Calculated properties

With r2SCAN+rVV10, we obtain for GePbTe2 in R3m, rhombohedral a density of 7.29 g/cm³ and a cohesive energy of 3.27 eV/atom.
Calculations on B2MoP4 in P63/mmc, hexagonal with r2SCAN yield a volume of 13.6 Å³ per atom.
With HSE06, we obtain for AsInO3 in R-3, rhombohedral a calculated least direct gap of 1.20 eV.
Calculations on annealed Ga-doped Ge (Ga content 10^20.15 cm⁻³, growth temperature 520 °C, hydrogen pressure during growth 10^−1 bar, annealing temperature 300 °C) with HSE (25% exact exchange in Si, 33% in Ge) defect energies with mass action yield a log10 of the holes per cm³ of 20.15 and a supersaturation of -0.124 eV.
With VASP (LDA), we obtain for cadmium ejected from its lattice site in GaP under an applied strain of +0.5% a displacement threshold of 9.21 eV, a least electron energy that displaces of 351 keV, an energy of the Frenkel pair of 4.51 eV and a barrier against return of 0.304 eV.
With PBE, we obtain for InPd2Ti2 in P4/mbm, tetragonal a density of 8.13 g/cm³, an energy above competing phases of 7 meV/atom, a cohesive energy of 4.56 eV/atom and a states at Fermi level of 1.06 per eV per atom.
With VASP (PBE, rigid bands), we obtain for CN|Si1Ge1|H at −1% strain with 6×10¹² electrons per cm² a Stark shift of the gap of -62 meV, a gate voltage of -2.39 V and a capacitance-equivalent thickness of 1.80 nm.
Experimentally, HORb (P21/m) has a density of 3.2 g/cm³ (298 K). With PBE0, we obtain for HORb in Pnma, orthorhombic a calculated least direct gap of 5.75 eV and a density of 3.20 g/cm³.
With r2SCAN+rVV10, we obtain for the defect chalcopyrite Ga2S4Zn (110) surface (remark: may be polar) a surface energy of 0.89 J/m².
Calculations on As2LaRh2 in P4/nmm, tetragonal with r2SCAN+rVV10 (remark: the magnetic order is undecided) yield a net magnetic moment of 0.00 μB per atom.
Calculations on fourfold vacancy beside Sc in HfO2 at Δμ(O) = −1 eV with HSE06 (remark: Fermi level 2 eV below the conduction edge) yield a formation energy of 4.12 eV.
Calculations on PPtRu2Si in P3m1, trigonal with r2SCAN yield a volume of 14.4 Å³ per atom.
With r2SCAN+rVV10, against HSE06's band edges, we obtain for Te incorporated on the I sublattice (Te_I) in BaI5La in P21/m, monoclinic a defect's deepest level, from the nearer band edge of 1.06 eV, a defect's donor level, below the conduction-band bottom of 2.25 eV and a dopant acceptor level above the valence-band top of 1.06 eV.
Calculations on the Ba3OPd (11-26) surface in R-3c, rhombohedral with r2SCAN+rVV10 yield a surface energy of 0.53 J/m².
Calculations on Al2Cu2S3Se in Pm, monoclinic with HSE06+D3 yield a formation energy of -0.89 eV per atom.
Calculations on Ge2ReRu4V3 in R-3m, rhombohedral with r2SCAN yield a formation energy of -0.39 eV per atom.